Simulation summary

Crystal	Symmetry	Case	Method	Result
rhombohedral Mn₄Co₈Ga₃Si	R3̄m	-	r2SCAN	lowest formation energy of an A_B + B_A antisite defect pair -0.13 eV
rhombohedral Li₄Ta₃NbO₁₂	R3	tin-for-tantalum substitution	the study of a defect (r²SCAN, against HSE06's band edges, with one trapped carrier's self-interaction removed)	defect formation energy (DFE) with E_F at the center of the band gap, under defect-favoring growth conditions 0.46 eV
monoclinic Bi₇ZrSb₂₄Se₄₈	Cm	-	r²SCAN+rVV10	magnetic moment 0.00 Bohr magnetons per atom
orthorhombic Pr₃Co₂Sn₇	Cmmm	-	r2SCAN	K_0 79 GPa